Simulation summary

ethylenediamine-assisted hydrolysis of the Si–C bond in the low-k organosilicate cluster model Si(OH)<sub>3</sub>–CH<sub>3</sub> in aqueous solution, 3 further explicit waters, etchant at 1 mol/L, associative path; ωB97M-V/SMD//B3LYP-D4 (remark: this method missed its lab check); Gibbs free energy barrier at 25 °C (largest rise from the reactants or any preceding minimum) 153.5 kJ/mol; lg(k/s⁻¹) per bond from Eyring theory at 25 °C and c(etchant) = 1 mol/L -14.1; log k<sub>2</sub> (Eyring, per bond, k<sub>2</sub> in M⁻¹ s⁻¹, 25 °C, infinite dilution) -14.1
reaction of aqueous NH<sub>3</sub> with Si(SiH<sub>3</sub>)<sub>3</sub>-H (a cluster model of silicon) that breaks the Si-H bond, 3 further explicit waters, etchant at 1 mol/L, direct path with no adduct; ωB97M-V/C-PCM//B3LYP-D4 (remark: this method missed its lab check); Gibbs free energy barrier at 25 °C (largest rise from the reactants or any preceding minimum) 172.4 kJ/mol; lg(k/s⁻¹) per bond from Eyring theory at 25 °C and c(etchant) = 1 mol/L -17.4
attack by H<sub>3</sub>PO<sub>4</sub>(aq) on the SiON model cluster Si(NH<sub>2</sub>)<sub>3</sub>-OSiH<sub>3</sub> with rupture of the Si–O bond, 3 further explicit waters, etchant at 1 mol/L, an alternative to the lowest path found, associative path; ωB97M-V/C-PCM//B3LYP-D4 (remark: this method missed its lab check); Gibbs free energy barrier at 25 °C (largest rise from the reactants or any preceding minimum) 113.4 kJ/mol
HF<sub>2</sub>⁻-induced Si–N bond breaking in water at the SiH-NH vertex of a Si<sub>4</sub>(NH)<sub>6</sub> cage that represents silicon nitride and carries H at its remaining vertices, 3 further explicit waters, etchant at 1 mol/L, associative path; ωB97M-V/C-PCM//B3LYP-D4 (remark: this method missed its lab check; ωB97M-V's Si-N barriers are far below those from measured etch rates); Gibbs free energy barrier at 25 °C (largest rise from the reactants or any preceding minimum) 52.5 kJ/mol; lg(k/s⁻¹) per bond from Eyring theory at 25 °C and c(etchant) = 1 mol/L 3.6